Calculated properties

Task: estimate the rev-vdW-DF2//r2SCAN+rVV10 result for a neutral Bi atom on Ge's site in clean Ge(001)-(2×1) surface, ε_xx = ε_yy = −3.0% (surface cell area 1.20 nm²) (remark: r2SCAN+rVV10 missed its lab check; includes a rearrangement of the surface).
Answer: segregation energy from layer 9 to the surface layer, negative if favorable -2.22 eV and E_seg(9→3), site below a dimer row, negative = favourable -0.50 eV